Formula  Symmetry  Functional  Modulus of elasticity in shear [GPa]  E [GPa]
tau4-FeAl<sub>3</sub>Si<sub>2</sub>  Pbcn  r2SCAN  90  217
orthorhombic YCuO<sub>3</sub>  Pnma  r²SCAN+U  67  174